Calculations on ZnMn2SnO6 in R3 with DFT (r2SCAN) yield a mh* (harmonic average over directions) of 0.664 m_0 and a largest on-site spin moment of 4.077 μB. Calculations on Mg4SnSSe4 in R3m with DFT (PBEsol) yield a mass density of 4.456 g/cm3, an average nearest-neighbor distance of 2.725 angstrom, a length of lattice vector a of 3.889 angstrom, a lattice parameter c of 48.12 angstrom and a ⟨dNN⟩ (Mg site, 6-fold coordination) of 2.724 angstrom. Calculations on MgP2 in I4122 with DFT (r2SCAN) yield a mh* (harmonic average over directions) of 0.359 m_0, a modulus of rigidity (Hill average) of 25.13 GPa, a Hill Young's modulus EH of 64.64 GPa, an elastic modulus C11 of 62.16 GPa and an elastic modulus C12 of 45.48 GPa. Calculations on Ca6AgAuSn4 in I4/mmm with hybrid DFT (HSE06) yield a minimum optical phonon frequency ω_min at the Γ point (imaginary modes negative) of 29.88 1/cm. With hybrid DFT (HSE06), we obtain for AlNbO4 in F-43m a volume per atom of 23.4 A^3/atom. Calculations on Ag2HgSiS4 in I-42m with DFT (r2SCAN) yield a minimum optical phonon frequency ω_min at the Γ point (imaginary modes negative) of 22.90 1/cm. With r2SCAN+rVV10, we obtain for Ba3Sc4O9 in R-3 a formation enthalpy of -3.60 eV per atom. Calculations on SrCr2C2 in I4/mmm (biaxial ε∥ = +1%, (001) plane) with vdW-DF-cx yield a theoretical E_gap of 0.00 eV.